compound, symmetry, theory, result
BaZnGa, P-1, DFT-r2SCAN, mean imaginary part of the interband dielectric function from 800 to 2500 nm 20
Mg3AgZn2, #65, DFT-r2SCAN, free-carrier plasma energy without interband screening 7.81 eV; lowest principal unscreened plasma frequency 7.70 eV; lowest-energy plasmon 10.89 eV; plasmonic FOM (−Re ε/Im ε) at 633 nm 2.2; solar absorptance of an opaque sample 15 %; daylight transmission at 10 nm thickness 21 %
Nb2RhIr9, #123, DFT-r2SCAN, absorptive part of the interband relative permittivity at 0.5 eV 143; absorptive part of the interband relative permittivity at 0.75 eV 72; absorptive part of the interband relative permittivity at 1 eV 54; absorptive part of the interband relative permittivity at 1.25 eV 45; absorptive part of the interband relative permittivity at 1.5 eV 42; absorptive part of the interband relative permittivity at 2 eV 44
Ag2Hg2US6, #12, r2SCAN+rVV10, electron effective mass at 12° from the c axis 39 m_0
C16H14F2N2O2, #2, r2SCAN+rVV10, energy spacing of the two uppermost valence bands 0.18 eV
RbGeNbS5, #2, r2SCAN+rVV10, per-atom electron population of the occupied Rb(4p) states 6.0; band center ε_4p − E_VBM of occupied Rb states -9.86 eV; per-atom electron population of the occupied Ge(4s) states 1.2; band center ε_4s − E_VBM of occupied Ge states -9.53 eV; per-atom electron population of the occupied Ge(4p) states 2.2; per-atom electron population of the occupied Nb(4d) states 3.7
Zr8Cu, I4/mmm, DFT-r2SCAN, atomic volume 21.9 Å³/atom
MgAu2Zn3, Immm, DFT-r2SCAN, real part of the relative permittivity at 633 nm -13; imaginary part of the dielectric function at 633 nm 21